According to PBE0-D3(BJ)//ωB97X-D3(BJ), the reactant complex of the gas-phase abstraction MoH2(EtCp)2 + OH → MoH2(cyclo[C(CHCH3)CHCHCHCH])(EtCp) + H2O (doublet state) (remark: not checked against measurements) has a relative enthalpy ΔH at 298 K (isolated reactants taken as zero) of -132.3 kJ mol⁻¹.

At the optB88-vdW on rev-vdW-DF2 geometries level, an ordered monolayer of the carboxylic acid C11H5F17O2 (R-COOH → RCOO* + ½ H2, R = 1H,1H,2H,2H-perfluorodecyl) on bare (111)-oriented nickel surface (molecules packed at 3.21 per nm², 1 to a cell) (remark: not checked against measurements; uncertain by about 0.2 μB) shows a change in slab spin moment due to the molecular overlayer (ferromagnetic state) of 0.1 μB per molecule.

According to optB88-vdW on rev-vdW-DF2 geometries, an ordered monolayer of the alkene C20H40 (Ge-H* + R-CH=CH2 → Ge-CH2CH2R*, R = octadecyl) on H–Ge(111) (one H on each surface Ge) (molecules packed at 3.61 per nm², 1 to a cell) (remark: this kind of calculation missed its lab check; such changes were mostly too negative) has a surface-dipole contribution to the work function change on coating (vacuum-level step, no band bending) of -0.71 eV.

According to HSE06 + one-dimensional multiphonon theory, Zn on Y's site in cubic Y2O3 (Ia-3) (on the Y site with 6 O neighbours at a mean 2.28 Å, net spin 3 μB at charge +2 and 2 μB at charge +1, in a metastable form at charge +2) (remark: the same atoms are lower as another defect; the carrier changes its orbital on the way; the host also self-traps holes; from an extrapolated curve; such values missed their lab check badly, and real capture can be far faster) has a hole-capture cross section of the +1 charge state at room temperature, direct multiphonon process of 2.7e-22 cm², a hole-capture cross section of the +1 charge state at 450 K, direct multiphonon process of 1e-20 cm², a direct multiphonon hole capture coefficient at room temperature for the defect in charge state +1 of 1.9e-15 cm³/s and an Ea of the hole-capture cross-section σp(T) around 300 K (initial charge state q = +1) of 0.26 eV.

According to rev-vdW-DF2, IrF6* → IrF5* + F* on Ir(111) precovered with 15.5 Zn/nm² (in-plane cell area 1.03 nm²) (remark: this method missed its lab check on clean surfaces' barriers; it binds differently on the clean surface) has a ΔETS relative to the clean surface (gas-phase reference for both) of -1.25 eV.

At the DD-r2SCAN level, molybdenum incorporated on the gallium sublattice in beta-Ga2O3 (6-fold O-coordinated Ga site, mean distance 2.00 Å, total magnetic moment 0 μB for q = +3 and 1 μB for q = +2, metastable configuration for q = +3) (remark: such values missed their lab check) shows a vertical PL energy, conduction band electron captured by the defect at q = +3 of 2.72 eV and a vertical photoionization energy for electron emission from charge state +2 of 5.07 eV.

According to DD-r2SCAN, sulfur incorporated on the oxygen sublattice next to a silicon vacancy defect in quartz (SiO2) (P3_221) (lowest-energy configuration for each charge state) (remark: depends on the cell's size; not checked against measurements) has a shift per unit pressure of the (+2/0) defect level measured from the valence band edge, ET − EV of -34 meV/GPa and a pressure coefficient of the (+2/0) transition level relative to the conduction band, as depth below the CBM of 163 meV/GPa.

According to ωB97M-V/SMD//B3LYP-D4, the first intermediate in the aqueous cleavage of the Si-N bond of Si(NH2)(OH)2-NH2 (a cluster model of silicon nitride) by two HF (3 further explicit waters, etchant at 1 mol/L, its parts already together, associative path; at this point: adduct) has a Wiberg bond index of the Si–N bond to the leaving group of 0.44, an IAO charge on the central Si atom of 1.86 e, a net atomic charge of the leaving N from IAO population analysis of -0.78 e and a Wiberg bond index (WBI) for the new Si-F bond of 0.47.

According to r2SCAN+rVV10, the reaction O-H* + WF6 → O-WF5* + HF (first ligand exchange) on Si0.5Ge0.5 (100) with each dimer carrying OH on its Si atom and H on its Ge atom, alternating from one side of the row to the other (A = 1.22 nm² per surface cell) (remark: not checked against measurements; one random arrangement of the alloy) has a binding energy before reaction (negative if bound) of -0.62 eV, an E(separated products) − E(separated reactants) of -0.60 eV, a pre-desorption reaction energy, from separated reactants to adsorbed products of -1.09 eV and an energy of desorption of the gaseous product of 0.49 eV.

According to r2SCAN on HSE06 geometries, La on Zr's site next to a vacancy of O in ZrSiO4 (I41/amd) (charge 0, spin 1/2, about Cs symmetry, nucleus: Zr with 7 O at 2.06 to 2.26 Å, 3.17 Å from the atom with the most spin) (remark: this charge is never the stable one; the isotropic part is numerically unsure by about 3 MHz; the isotropic part lacks core polarization; in a test radical the isotropic part was over 25% off the all-electron value) has an a_iso(⁹¹Zr) of 5.47 MHz.

At the r2SCAN+rVV10 level, the reaction MoO2Cl2 → MoO2Cl* + Cl* (dissociative adsorption) on bare cubic TaN(100), distorted (1.54 nm² cell) (remark: its electronic state is in doubt; other bonds change too; the ideal slab's distortion is peculiar to this cell; the saddle may be that of another motion) shows a transition-state interatomic distance of the Mo–Cl bond broken in the reaction of 3.82 Å and a lower limit of the transition-state imaginary frequency of 70 cm-1.

According to DFT (r2SCAN), an In atom (bonded to 5 O; to 6 O without the defect; 2.92 Å from the defect) at interstitial H (charge -1; as H on metal; nearest metals Ga at 1.6 Å, Ga at 2.9 Å, In at 2.9 Å, In at 3.0 Å and Ga at 3.2 Å) in amorphous InGaO_x (In/Ga = 3/1) (remark: not checked against measurements; a learned potential made the glass; usually not the lowest form at this charge; without the cell's charged background, about 0.2 eV higher per unit of positive charge; with the core hole its sign may differ) has an initial-state In 1s core-level shift (CLS) from the mean In binding energy in the defect-free film of -0.01 eV and an initial-state chemical shift of the In 1s XPS binding energy from the same atom's defect-free value of 0.00 eV.

According to r2SCAN+rVV10, the band of the rock of CH3 bonded to C (mixed with the rock of CH2 bonded to C and Ru; the lower in wavenumber of 2 such; 2 modes per cell) at the reacting site after the step Ru(dmbd)(CO)3 → Ru(dmbd)(CO)2* + CO (dmbd = 2,3-dimethylbutadiene) on (0001)-oriented β-Si3N4 with 6.0 NH2 and 6.0 NH surface species per nm² (in-plane cell area of 1.5 nm²) (remark: not checked against measurements; the product may have lower forms) has an IR intensity per cell with the field normal to the surface of 1.5 km/mol.

At the hybrid DFT (HSE06) level, germanium incorporated on the aluminum sublattice next to silicon incorporated on the aluminum sublattice in alpha-Al2O3 (R-3c) (charge +1, spin 1/2, about C1 symmetry, nucleus: O with 3 Al at 1.85 to 1.97 Å and 1 Ge at 1.94 Å, 1.94 Å from the atom with the most spin) (remark: this charge is never the stable one) shows a ¹⁷O A-tensor eigenvalue of smallest magnitude of -115 MHz, a ¹⁷O A-tensor eigenvalue of intermediate magnitude of -115 MHz, a ¹⁷O A-tensor eigenvalue of largest magnitude of -174 MHz and a core-polarization contribution to the ¹⁷O isotropic hyperfine coupling constant of 14.2 MHz.

At the DFT (r2SCAN) level, GaAs (F-43m) with Hg on 1.56% of the Ga sites (3.4×10²⁰ cm⁻³) (periodic array of neutral dopants, at the undoped r2SCAN lattice, no spin-orbit coupling) (remark: the same calculation in HSE06 missed its lab check) shows an optical bandgap increase with EF lowered rigidly in the undoped host bands to give the same hole count of 0.284 eV, an optical effective mass m*_opt (undoped host, rigid bands, same hole concentration) of 0.396 m0 and an unscreened plasma energy Ep for an equal density of holes in the frozen band structure of the undoped crystal of 1.09 eV.

At the DFT (r2SCAN) level, a Ga atom (with a share of the trapped electrons; neighbours O at 1.85, 1.90 and 1.94 Å; nearest metal Ga at 2.67 Å; 1.68 Å from the defect) at an O vacancy (charge 0; the missing O was bonded to 2 Ga and 1 Zn; nearest metals Ga at 1.5 Å, Ga at 1.7 Å, Zn at 2.1 Å, Ga at 3.2 Å and In at 3.5 Å) in In-Ga-Zn oxide (amorphous, 10:1:1 metal atomic ratio) (remark: not checked against measurements; a learned potential made the glass; it may ionize in a larger cell; with the core hole its sign may differ) shows an initial-state Ga 1s core-level shift (CLS) from the mean Ga binding energy in the defect-free film of 0.11 eV and an initial-state chemical shift of the Ga 1s XPS binding energy from the same atom's defect-free value of 0.18 eV.

At the RPBE on rescaled rev-vdW-DF2 geometries level, an atomic N overlayer on the Al-terminated (110) facet of Al3Ti (N coverage of 10.0 atoms/nm²) (remark: the same calculation in rev-vdW-DF2 missed its lab check on pure metals; the layer reconstructs the surface, and other reconstructions may be lower; metastable, as a structure with a displaced host atom lies over 1 eV lower) shows an average N adsorption energy referenced to gaseous NH3 less 3/2 H2, negative if exothermic of 0.06 eV.

At the hybrid DFT (HSE06) level, interstitial H near the Al2O3/Al0.25Ga0.75N(0001) interface (2.1 Å into amorphous Al2O3 from interface 2, N face (000-1) of Al0.25Ga0.75N against Al2O3, bonded to 1 O at charge +1 and to 2 Al at charge -1) (remark: one site in one model) shows a net spin magnetic moment in charge state +1 of 0.00 μB, a shortest bond distance from the H atom, to a neighbouring O, charge state +1 of 0.979 Å and an IAO charge of the H atom, charge state +1 of 0.38 e.

At the optB88-vdW//rev-vdW-DF2 level, bromine loss from adsorbed SiBr3CH3 (SiBr3CH3* → SiBr2CH3* + Br*) on the Si/Ti-terminated C54-TiSi2(131) slab with bulk axes a < b < c (remark: not checked against measurements) shows a reaction energy at infinite separation of the adsorbed species of -2.33 eV.

According to PBEsol on HSE06 geometries, fluorine incorporated on the carbon sublattice next to vanadium incorporated on the silicon sublattice in 4H-SiC (P6_3mc) (4H polytype, charge +1, spin 3/2, on the hexagonal site of C and the quasi-cubic site of Si, about C1 symmetry, nucleus: F with 2 Si at 1.91 Å and 1 V at 2.05 Å, part of the defect, 2.05 Å from the atom with the most spin) (remark: this charge is never the stable one; a state with opposed spins is lower; the ground state is unsure) has an atomic spin population (Voronoi partitioning) of 0.148 electrons.

According to G0W0@ωB97X-D3(BJ)//ωB97X-D3(BJ), gaseous SiH2(NiPr2) (name: (diisopropylamido)dihydridosilicon) (remark: not checked against measurements) has an ionization energy of occupied level 7, counted from the highest, degenerate levels grouped of 12.2 eV, an ionization energy of occupied level 8, counted from the highest, degenerate levels grouped of 12.3 eV, an ionization energy of occupied level 9, counted from the highest, degenerate levels grouped of 12.9 eV, an ionization energy of occupied level 10, counted from the highest, degenerate levels grouped of 13.3 eV, an ionization energy of occupied level 11, counted from the highest, degenerate levels grouped of 13.8 eV and an ionization energy of occupied level 12, counted from the highest, degenerate levels grouped of 14.3 eV.

At the BEEF-vdW on rescaled rev-vdW-DF2 geometries level, outward diffusion of F at the Si-terminated ZrSi2(021) surface (axes c < a < b, 1.6 F atoms/nm², from its most stable site up to 2.58 Å deep to that on the surface) (remark: not checked against measurements) shows a ZPE-uncorrected overall barrier of 0.31 eV.

At the hybrid DFT (HSE06) level, Be on Ga's site next to In on Ga's site in wurtzite GaN (P63mc) (charge 0, spin 1/2, about C1 symmetry, nucleus: Ga with 4 N at 1.91 to 1.94 Å, 1.94 Å from the atom with the most spin) (remark: the isotropic part lacks core polarization) shows a ⁶⁹Ga principal hyperfine coupling constant (smallest in magnitude) of -94.0 MHz, a gallium-69 hyperfine parameter along the principal axis of second-strongest coupling of -94.8 MHz and a principal value of A(⁶⁹Ga) with the greatest magnitude of -96.4 MHz.

According to G0W0@ωB97X-D3(BJ)//ωB97X-D3(BJ), gaseous WCl4Br (name: bromotetrachlorotungsten) (remark: not checked against measurements) has an ionization energy of occupied level 13, counted from the highest, degenerate levels grouped of 14.5 eV, an ionization energy of occupied level 14, counted from the highest, degenerate levels grouped of 15.2 eV, an ionization energy of occupied level 15, counted from the highest, degenerate levels grouped of 24.6 eV, an ionization energy of occupied level 16, counted from the highest, degenerate levels grouped of 24.8 eV, an ionization energy of occupied level 17, counted from the highest, degenerate levels grouped of 25.8 eV and an ionization energy of occupied level 18, counted from the highest, degenerate levels grouped of 26.1 eV.

At the DFT (LDA) level, polar orthorhombic Hf0.5Zr0.5O2 (space group Pca2_1) with 6.25% of the cations replaced by Y and 3.12% by W (unstressed, one Zr15Hf14Y2WO64 special quasi-random structure, single-domain, long axis labelled 1, positive 3 along the polarization relative to the fluorite parent phase) (remark: not checked against measurements) shows an elastic stiffness C44 of 88 GPa, an elastic stiffness C55 of 93 GPa and an elastic stiffness C66 of 131 GPa.

According to DFT (LDA), layered hexagonal (held flat) GaN with Zn on 16.7% of the cation sites and Zr on 16.7% of the cation sites (clamped to the wurtzite phase's (0001) plane at -2% biaxial strain, one quasi-random Ga32Zn8Zr8N48 cell) (remark: not checked against measurements) has a lattice constant a of 3.173 Å and a c of 5.222 Å.

According to r2SCAN+rVV10, a single Re adatom on clean MgO(100) (not reacted with the substrate) (remark: this method missed its lab check) has an adatom binding energy Eb, free-atom reference (positive = bound) of 1.14 eV.

At the DFT (r2SCAN) level, antimony incorporated on the aluminum sublattice in Al2 Pt1 (Fm-3m) shows a partial charge on antimony from Bader analysis of 0.28 e, an atomic magnetic moment of antimony of 0 μB, a V_rel of 8.1 Å³, a minimum Sb-Pt distance of 2.64 Å and a minimum Sb-Al distance of 3.01 Å.

At the LAK on r2SCAN geometries level, a Ga atom (with a share of the trapped electrons; neighbours O at 1.89, 1.91 and 1.99 Å; nearest metal Zn at 2.37 Å; 4.7 Å from the defect) at interstitial H (charge -1; as a hydroxyl; nearest metals Zn at 2.4 Å, Zn at 2.5 Å, Zn at 2.6 Å, Zn at 2.6 Å and Ga at 3.2 Å) in amorphous GaZnO_x (Ga/Zn = 1/2) (remark: such values missed their lab check; a learned potential made the glass; metals trap two of the electrons, and in HSE06 such forms are almost never as stable as charge +1; includes a lasting rearrangement of the glass) shows a gallium-71 quadrupolar coupling C_Q of 24.7 MHz and a quadrupolar asymmetry parameter ηQ of 0.67.

According to r2SCAN+rVV10, the band of the antisymmetric stretch of H bonded to B and Mo (mixed with the symmetric stretch of H bonded to B and Mo; one mode per cell) at the reacting site after the step BH3 → BH2* + H* on Mo(110) with no preadsorbed species (in-plane cell area of 1.1 nm²) (remark: not checked against measurements; the product may have lower forms) has an IR intensity per cell with the field normal to the surface of 3.8 km/mol.

According to hybrid DFT (HSE06), titanium incorporated on the hafnium sublattice next to interstitial oxygen in m-HfO2 (charge state +1, total spin 1/2, approximate point group C1) has a total spin population on the Hf atoms of -0.02 electrons, a total spin population on the O atoms of 1.03 electrons and a total spin population on the Ti atoms of -0.01 electrons.

According to ωB97X-D3(BJ), the transition state of the gas-phase protolysis Al(CH3)2(OH) + H2O → Al(CH3)(OH)2 + CH4 (singlet path) has an imaginary-mode wavenumber (magnitude) of 1244 cm-1, an Al···H separation in the additional bonding contact between the reactants of 1.80 Å, an Al-H Mayer bond order (extra bond between the reactants) of 0.14 and a Σq_Hirshfeld (atoms of reactant 1) of -0.03 e.